Relaxed structures from a DFT study of HfCp2 adsorbed on Hf/N-terminated HfN(100)

They can include metastable forms and reference structures, such as a clean host or a free molecule. Learned potentials proposed many of the starting structures, and made any amorphous part.

A slab (C10H10Hf61N60), relaxed in rev-vdW-DF2 with the first 60 atoms held:
141
Lattice="13.205 0 0 -6.2141 11.6514 0 0 0 25" pbc="T T F"
N 0.01 0 6
Hf 8.166 0.388 6
N 3.117 0.777 6
Hf 11.273 1.165 6
N 6.224 1.554 6
Hf 1.175 1.942 6
N 9.331 2.33 6
Hf 4.282 2.719 6
N -0.767 3.107 6
Hf 7.389 3.495 6
N 2.34 3.884 6
Hf 10.496 4.272 6
N 5.447 4.661 6
Hf 0.398 5.049 6
N 8.554 5.437 6
Hf 3.505 5.826 6
N -1.544 6.214 6
Hf 6.613 6.603 6
N 1.563 6.991 6
Hf -3.485 7.379 6
N 4.671 7.768 6
Hf -0.378 8.156 6
N 7.778 8.544 6
Hf 2.729 8.933 6
N -2.32 9.321 6
Hf 5.836 9.71 6
N 0.787 10.098 6
Hf -4.262 10.486 6
N 3.894 10.875 6
Hf -1.155 11.263 6
Hf 0.01 0 8.265
N 8.166 0.388 8.265
Hf 3.117 0.777 8.265
N 11.273 1.165 8.265
Hf 6.224 1.554 8.265
N 1.175 1.942 8.265
Hf 9.331 2.33 8.265
N 4.282 2.719 8.265
Hf -0.767 3.107 8.265
N 7.389 3.495 8.265
Hf 2.34 3.884 8.265
N 10.496 4.272 8.265
Hf 5.447 4.661 8.265
N 0.398 5.049 8.265
Hf 8.554 5.437 8.265
N 3.505 5.826 8.265
Hf -1.544 6.214 8.265
N 6.613 6.603 8.265
Hf 1.563 6.991 8.265
N -3.485 7.379 8.265
Hf 4.671 7.768 8.265
N -0.378 8.156 8.265
Hf 7.778 8.544 8.265
N 2.729 8.933 8.265
Hf -2.32 9.321 8.265
N 5.836 9.71 8.265
Hf 0.787 10.098 8.265
N -4.262 10.486 8.265
Hf 3.894 10.875 8.265
N -1.155 11.263 8.265
Hf 8.182 0.379 10.534
Hf 11.28 1.147 10.528
Hf 1.171 1.935 10.537
Hf 4.277 2.722 10.525
Hf 7.384 3.495 10.522
Hf 10.502 4.273 10.522
Hf 0.404 5.046 10.525
Hf 3.51 5.833 10.537
Hf 6.606 6.62 10.528
Hf -3.501 7.389 10.534
Hf -0.376 8.151 10.522
N 7.77 8.549 10.54
Hf 2.747 8.935 10.529
Hf -4.281 10.484 10.529
N 3.901 10.87 10.54
Hf -1.157 11.268 10.522
N 3.113 0.774 10.568
N 6.227 1.552 10.571
N 9.334 2.329 10.56
N -0.767 3.102 10.568
N 2.34 3.884 10.57
N 5.448 4.666 10.568
N 8.551 5.438 10.56
N -1.546 6.216 10.571
N 1.568 6.994 10.568
N 4.673 7.773 10.6
N -2.323 9.324 10.56
N 0.789 10.095 10.56
N -6.207 11.647 10.6
Hf 5.836 9.71 10.657
Hf 3.133 0.783 12.718
Hf 6.223 1.554 12.718
Hf 9.332 2.345 12.7
Hf -0.769 3.124 12.717
Hf 2.34 3.884 12.72
Hf 5.45 4.644 12.717
Hf 8.553 5.422 12.7
Hf -1.543 6.213 12.718
Hf 1.547 6.985 12.718
Hf -2.307 9.33 12.701
Hf 0.774 10.089 12.701
Hf 0.044 0.055 12.831
N 8.147 0.4 12.82
N 11.269 1.194 12.819
N 6.616 6.574 12.819
N -3.466 7.368 12.82
Hf 4.636 7.713 12.831
Hf 7.8 8.532 12.767
N 2.701 8.922 12.821
N -4.235 10.497 12.821
Hf 3.871 10.887 12.767
N 1.182 1.953 12.872
N 4.284 2.718 12.857
N 7.389 3.493 12.854
N 10.496 4.275 12.854
N 0.396 5.05 12.857
N 3.499 5.815 12.872
N -0.381 8.155 12.854
N -1.153 11.264 12.854
N 5.836 9.71 12.95
H 8.737 7.975 14.689
H 2.934 11.444 14.688
Hf 5.835 9.71 15.151
C 7.915 8.451 15.255
C 3.755 10.968 15.254
H 11.243 1.127 15.713
H 6.641 6.641 15.711
H 2.765 9.009 15.8
H -4.3 10.41 15.803
C 10.91 0.133 15.997
C 6.974 7.634 15.996
C -5.03 9.642 16.044
C 3.495 9.776 16.043
C 6.714 8.296 17.21
C 7.447 9.514 17.241
C 4.221 9.905 17.241
C 4.955 11.123 17.211
H 6.052 7.935 17.992
H 5.616 11.483 17.994
H 4.229 9.183 18.052
H 7.438 10.235 18.053

A slab (C10H10Hf61N60), relaxed in rev-vdW-DF2 with the first 60 atoms held:
141
Lattice="13.205 0 0 -6.2141 11.6514 0 0 0 25" pbc="T T F"
N 0.01 0 6
Hf 8.166 0.388 6
N 3.117 0.777 6
Hf 11.273 1.165 6
N 6.224 1.554 6
Hf 1.175 1.942 6
N 9.331 2.33 6
Hf 4.282 2.719 6
N -0.767 3.107 6
Hf 7.389 3.495 6
N 2.34 3.884 6
Hf 10.496 4.272 6
N 5.447 4.661 6
Hf 0.398 5.049 6
N 8.554 5.437 6
Hf 3.505 5.826 6
N -1.544 6.214 6
Hf 6.613 6.603 6
N 1.563 6.991 6
Hf -3.485 7.379 6
N 4.671 7.768 6
Hf -0.378 8.156 6
N 7.778 8.544 6
Hf 2.729 8.933 6
N -2.32 9.321 6
Hf 5.836 9.71 6
N 0.787 10.098 6
Hf -4.262 10.486 6
N 3.894 10.875 6
Hf -1.155 11.263 6
Hf 0.01 0 8.265
N 8.166 0.388 8.265
Hf 3.117 0.777 8.265
N 11.273 1.165 8.265
Hf 6.224 1.554 8.265
N 1.175 1.942 8.265
Hf 9.331 2.33 8.265
N 4.282 2.719 8.265
Hf -0.767 3.107 8.265
N 7.389 3.495 8.265
Hf 2.34 3.884 8.265
N 10.496 4.272 8.265
Hf 5.447 4.661 8.265
N 0.398 5.049 8.265
Hf 8.554 5.437 8.265
N 3.505 5.826 8.265
Hf -1.544 6.214 8.265
N 6.613 6.603 8.265
Hf 1.563 6.991 8.265
N -3.485 7.379 8.265
Hf 4.671 7.768 8.265
N -0.378 8.156 8.265
Hf 7.778 8.544 8.265
N 2.729 8.933 8.265
Hf -2.32 9.321 8.265
N 5.836 9.71 8.265
Hf 0.787 10.098 8.265
N -4.262 10.486 8.265
Hf 3.894 10.875 8.265
N -1.155 11.263 8.265
Hf 8.167 0.385 10.526
Hf 11.273 1.169 10.526
Hf 1.172 1.944 10.522
Hf 4.294 2.739 10.531
Hf 7.388 3.515 10.53
Hf 10.489 4.276 10.534
N 5.454 4.671 10.537
Hf 0.395 5.048 10.526
Hf 3.524 5.834 10.53
Hf -3.504 7.371 10.53
Hf -0.375 8.157 10.526
N 7.771 8.534 10.537
Hf 2.736 8.929 10.534
Hf 5.837 9.69 10.53
Hf -4.274 10.466 10.531
Hf -1.152 11.261 10.522
N 3.117 0.777 10.577
N 6.226 1.559 10.563
N 9.325 2.333 10.57
N -0.769 3.108 10.561
N 2.344 3.888 10.562
N 8.552 5.438 10.6
N -1.549 6.218 10.57
N 1.569 6.987 10.57
N 4.673 7.767 10.6
N -2.324 9.317 10.562
N 0.789 10.097 10.561
N 3.9 10.872 10.57
N -6.206 11.646 10.563
Hf 6.612 6.603 10.665
Hf -0.002 0.016 12.704
Hf 3.117 0.777 12.715
Hf 6.236 1.538 12.704
Hf 9.336 2.315 12.719
Hf -0.767 3.107 12.715
Hf 2.321 3.887 12.703
Hf -1.528 6.217 12.719
Hf 1.548 6.988 12.719
Hf -2.301 9.318 12.703
Hf 0.787 10.098 12.715
Hf 3.889 10.89 12.719
N 1.177 1.941 12.847
N 4.269 2.697 12.817
N 7.399 3.468 12.823
Hf 5.436 4.64 12.768
Hf 8.609 5.403 12.833
N 3.478 5.822 12.82
N -3.458 7.383 12.82
Hf 4.616 7.802 12.832
Hf 7.788 8.565 12.768
N 5.826 9.737 12.823
N -4.249 10.508 12.817
N -1.157 11.264 12.847
N 8.163 0.387 12.861
N 11.276 1.166 12.861
N 10.507 4.266 12.869
N 0.399 5.046 12.861
N -0.379 8.159 12.861
N 2.718 8.939 12.869
N 6.612 6.603 12.952
H 4.878 3.705 14.689
H -4.86 9.501 14.689
Hf 6.612 6.603 15.151
C 5.35 4.527 15.258
C 7.874 8.678 15.257
H 3.538 5.804 15.699
H -3.518 7.402 15.698
H 7.303 3.537 15.823
H 5.92 9.668 15.823
C 4.529 5.471 15.992
C 8.696 7.735 15.992
C 6.535 4.269 16.056
C 6.689 8.937 16.056
C 5.182 5.734 17.209
C 8.043 7.472 17.209
C 6.398 4.999 17.251
C 6.827 8.207 17.251
H 4.817 6.4 17.986
H 8.409 6.806 17.986
H 7.113 5.01 18.068
H 6.112 8.195 18.069

A slab (C10H10Hf61N60), relaxed in rev-vdW-DF2 with the first 60 atoms held:
141
Lattice="13.205 0 0 -6.2141 11.6514 0 0 0 25" pbc="T T F"
N 0.01 0 6
Hf 8.166 0.388 6
N 3.117 0.777 6
Hf 11.273 1.165 6
N 6.224 1.554 6
Hf 1.175 1.942 6
N 9.331 2.33 6
Hf 4.282 2.719 6
N -0.767 3.107 6
Hf 7.389 3.495 6
N 2.34 3.884 6
Hf 10.496 4.272 6
N 5.447 4.661 6
Hf 0.398 5.049 6
N 8.554 5.437 6
Hf 3.505 5.826 6
N -1.544 6.214 6
Hf 6.613 6.603 6
N 1.563 6.991 6
Hf -3.485 7.379 6
N 4.671 7.768 6
Hf -0.378 8.156 6
N 7.778 8.544 6
Hf 2.729 8.933 6
N -2.32 9.321 6
Hf 5.836 9.71 6
N 0.787 10.098 6
Hf -4.262 10.486 6
N 3.894 10.875 6
Hf -1.155 11.263 6
Hf 0.01 0 8.265
N 8.166 0.388 8.265
Hf 3.117 0.777 8.265
N 11.273 1.165 8.265
Hf 6.224 1.554 8.265
N 1.175 1.942 8.265
Hf 9.331 2.33 8.265
N 4.282 2.719 8.265
Hf -0.767 3.107 8.265
N 7.389 3.495 8.265
Hf 2.34 3.884 8.265
N 10.496 4.272 8.265
Hf 5.447 4.661 8.265
N 0.398 5.049 8.265
Hf 8.554 5.437 8.265
N 3.505 5.826 8.265
Hf -1.544 6.214 8.265
N 6.613 6.603 8.265
Hf 1.563 6.991 8.265
N -3.485 7.379 8.265
Hf 4.671 7.768 8.265
N -0.378 8.156 8.265
Hf 7.778 8.544 8.265
N 2.729 8.933 8.265
Hf -2.32 9.321 8.265
N 5.836 9.71 8.265
Hf 0.787 10.098 8.265
N -4.262 10.486 8.265
Hf 3.894 10.875 8.265
N -1.155 11.263 8.265
Hf 8.159 0.392 10.534
N 3.124 0.787 10.537
Hf 11.27 1.164 10.526
Hf 1.194 1.95 10.53
Hf 7.371 3.487 10.53
Hf 10.5 4.273 10.526
N 5.441 4.65 10.537
Hf 0.405 5.045 10.534
Hf 3.507 5.806 10.53
Hf 6.6 6.582 10.531
Hf -3.482 7.377 10.522
Hf -0.378 8.152 10.526
Hf 2.728 8.936 10.526
Hf 5.832 9.712 10.522
Hf -4.25 10.506 10.531
Hf -1.156 11.283 10.53
N 0.014 0.005 10.562
N 6.222 1.555 10.6
N 9.326 2.334 10.57
N -0.761 3.103 10.57
N 2.342 3.883 10.6
N 8.55 5.433 10.562
N -1.542 6.213 10.561
N 1.569 6.988 10.57
N 4.668 7.762 10.563
N 7.778 8.544 10.577
N -2.318 9.326 10.563
N 0.781 10.101 10.57
N 3.892 10.876 10.561
Hf 4.282 2.719 10.665
Hf 13.196 0.003 12.703
Hf 9.347 2.333 12.719
Hf -0.782 3.104 12.719
Hf 8.574 5.434 12.703
Hf -1.543 6.214 12.715
Hf 1.559 7.006 12.719
Hf 4.659 7.784 12.704
Hf 7.778 8.544 12.715
Hf -2.309 9.305 12.704
Hf 0.791 10.083 12.719
Hf 3.893 10.875 12.715
Hf 3.106 0.756 12.768
Hf 6.279 1.519 12.832
N 1.148 1.938 12.82
N 7.417 3.5 12.82
Hf 2.286 3.918 12.832
Hf 5.458 4.681 12.768
N 3.496 5.853 12.823
N 6.625 6.624 12.817
N -3.487 7.38 12.847
N 5.838 9.709 12.847
N -4.275 10.465 12.817
N -1.146 11.236 12.823
N 8.177 0.382 12.869
N 11.274 1.162 12.861
N 10.496 4.275 12.861
N 0.387 5.056 12.869
N -0.381 8.155 12.861
N 2.731 8.934 12.861
N 4.282 2.719 12.952
H 6.013 5.619 14.689
H -3.663 11.47 14.689
Hf 4.282 2.719 15.151
C 3.023 0.642 15.258
C 5.541 4.795 15.257
H 1.21 1.916 15.702
H 7.355 3.521 15.702
H 3.586 5.783 15.819
H -1.235 11.305 15.819
C 2.202 1.583 15.994
C 6.363 3.854 15.994
C 4.21 0.384 16.054
C 4.355 5.053 16.054
C 2.856 1.846 17.211
C 5.709 3.591 17.21
C 4.073 1.113 17.25
C 4.492 4.324 17.25
H 2.491 2.51 17.989
H 6.074 2.926 17.988
H 4.79 1.124 18.066
H 3.776 4.313 18.067

A slab (C10H10Hf61N60), relaxed in rev-vdW-DF2 with the first 60 atoms held:
141
Lattice="13.205 0 0 -6.2141 11.6514 0 0 0 25" pbc="T T F"
N 0.01 0 6
Hf 8.166 0.388 6
N 3.117 0.777 6
Hf 11.273 1.165 6
N 6.224 1.554 6
Hf 1.175 1.942 6
N 9.331 2.33 6
Hf 4.282 2.719 6
N -0.767 3.107 6
Hf 7.389 3.495 6
N 2.34 3.884 6
Hf 10.496 4.272 6
N 5.447 4.661 6
Hf 0.398 5.049 6
N 8.554 5.437 6
Hf 3.505 5.826 6
N -1.544 6.214 6
Hf 6.613 6.603 6
N 1.563 6.991 6
Hf -3.485 7.379 6
N 4.671 7.768 6
Hf -0.378 8.156 6
N 7.778 8.544 6
Hf 2.729 8.933 6
N -2.32 9.321 6
Hf 5.836 9.71 6
N 0.787 10.098 6
Hf -4.262 10.486 6
N 3.894 10.875 6
Hf -1.155 11.263 6
Hf 0.01 0 8.265
N 8.166 0.388 8.265
Hf 3.117 0.777 8.265
N 11.273 1.165 8.265
Hf 6.224 1.554 8.265
N 1.175 1.942 8.265
Hf 9.331 2.33 8.265
N 4.282 2.719 8.265
Hf -0.767 3.107 8.265
N 7.389 3.495 8.265
Hf 2.34 3.884 8.265
N 10.496 4.272 8.265
Hf 5.447 4.661 8.265
N 0.398 5.049 8.265
Hf 8.554 5.437 8.265
N 3.505 5.826 8.265
Hf -1.544 6.214 8.265
N 6.613 6.603 8.265
Hf 1.563 6.991 8.265
N -3.485 7.379 8.265
Hf 4.671 7.768 8.265
N -0.378 8.156 8.265
Hf 7.778 8.544 8.265
N 2.729 8.933 8.265
Hf -2.32 9.321 8.265
N 5.836 9.71 8.265
Hf 0.787 10.098 8.265
N -4.262 10.486 8.265
Hf 3.894 10.875 8.265
N -1.155 11.263 8.265
Hf 8.178 0.408 10.53
Hf 11.272 1.185 10.53
Hf 1.168 1.946 10.534
N 9.338 2.341 10.538
Hf 4.279 2.717 10.526
Hf 7.408 3.504 10.53
Hf 0.38 5.04 10.53
Hf 3.509 5.827 10.525
N -1.55 6.203 10.537
Hf 6.62 6.599 10.534
Hf -3.484 7.36 10.53
Hf -0.391 8.136 10.531
Hf 2.732 8.931 10.522
Hf 5.836 9.706 10.526
Hf -4.263 10.49 10.526
Hf -1.159 11.265 10.522
N 0.004 0.003 10.571
N 3.115 0.778 10.561
N 6.228 1.558 10.563
N -0.769 3.108 10.6
N 2.335 3.887 10.57
N 5.453 4.657 10.57
N 8.557 5.436 10.6
N 1.56 6.986 10.562
N 4.673 7.766 10.561
N 7.783 8.541 10.571
N -2.322 9.316 10.563
N 0.787 10.098 10.577
N 3.896 10.88 10.563
Hf 10.496 4.272 10.665
Hf 3.117 0.777 12.715
Hf 6.205 1.556 12.703
Hf 2.356 3.886 12.718
Hf 5.432 4.658 12.718
Hf 1.583 6.988 12.703
Hf 4.671 7.767 12.716
Hf 7.773 8.559 12.72
Hf -2.332 9.337 12.703
Hf 0.787 10.098 12.715
Hf 3.906 10.858 12.704
Hf -6.199 11.636 12.72
N 8.153 0.367 12.817
N 11.283 1.138 12.823
Hf 9.321 2.309 12.768
Hf -0.712 3.072 12.833
N 7.362 3.491 12.82
N 0.426 5.053 12.819
Hf 8.5 5.472 12.833
Hf -1.533 6.235 12.768
N -3.495 7.407 12.823
N -0.366 8.177 12.817
N 2.727 8.934 12.847
N -1.153 11.262 12.847
N 1.186 1.935 12.869
N 4.283 2.716 12.861
N 3.505 5.828 12.861
N 6.602 6.609 12.869
N 5.833 9.708 12.861
N -4.259 10.487 12.861
N 10.496 4.272 12.952
H 8.768 1.37 14.691
H -0.98 7.174 14.689
Hf 10.498 4.272 15.151
C 9.235 2.195 15.259
C -1.445 6.347 15.256
H 7.419 3.472 15.684
H 0.373 5.072 15.677
H 11.187 1.211 15.838
H -3.395 7.333 15.843
C 8.409 3.14 15.985
C -0.616 5.403 15.981
C 10.417 1.942 16.064
C -2.625 6.6 16.066
C 9.056 3.412 17.203
C -1.259 5.132 17.202
C 10.272 2.678 17.256
C -2.475 5.866 17.258
H 8.685 4.082 17.974
H -0.886 4.463 17.972
H 10.982 2.695 18.077
H 10.023 5.85 18.081
